Calculated properties

Task: estimate the r²SCAN result for Ge1 Ru1 Y2 [Amm2].
Answer: 450 nm reflectance 52 %, 550 nm reflectance 55 %, 633 nm reflectance 60 % and 650 nm reflectance 60 %

Q: What does r²SCAN give for anticotunnite Li2S?
A: The E(VB) − E(VB−1) is 0.00 eV.

Q: What does r²SCAN give for Mg14 Si1 Zn1 [P-6m2]?
A: The product of resistivity and electron mean free path along the least favourable axis is 16.2 ×10⁻¹⁶ Ω m².

Task: estimate the r²SCAN result for Fe1 O1 S1 Sn1 [P4/nmm].
Answer: modulus of rigidity (G) 35.5 GPa, Young's modulus 89.1 GPa, Poisson's ratio ν 0.26, crystal density 5.29 g/cm^3, bulk modulus of elasticity 42.7 GPa and elastic anisotropy index Aᵁ 3.3

Q: What does r²SCAN give for Cu2 Ge1 Mn1 [P4/mmm]?
A: The real part of the dielectric function at 633 nm is -3.8 and the Im(ε) at 633 nm is 23.

Q: What does r²SCAN give for Zr3Rh2PdZnAl2 [Amm2]?
A: The real part of the dielectric function at 633 nm is 2.2 and the Im(ε) at 633 nm is 26.

Task: estimate the r²SCAN+rVV10 result for Cd1 Cl8 Tl6 [Fm-3m].
Answer: volume per atom 33.4 A^3/atom

Q: What does r²SCAN+rVV10 shifted to the HSE06 gap give for BaPb2(BO3)2 [P-3]?
A: The ordinary index n_o at 589 nm (E ⊥ c) is 1.91 and the refractive index n_c at 589 nm is 1.84.